Computed values

- non-crystalline Pb0.36Zr0.34Al0.3O1.49: r2SCAN+rVV10 (remark: a learned potential made the glass) Cahill minimum lattice thermal conductivity at room temperature 0.72 W/(m·K), high-temperature amorphous limit of thermal conductivity (Cahill–Pohl) 0.78 W/(m·K), compressional wave velocity 4.09 km s⁻¹, transverse speed of sound 2.19 km s⁻¹
- non-crystalline Al0.67Ba0.33O1.34: r2SCAN+rVV10 (remark: a learned potential made the glass) Cahill minimum lattice thermal conductivity at room temperature 0.83 W/(m·K), high-temperature amorphous limit of thermal conductivity (Cahill–Pohl) 0.92 W/(m·K), compressional wave velocity 4.95 km s⁻¹, transverse speed of sound 2.63 km s⁻¹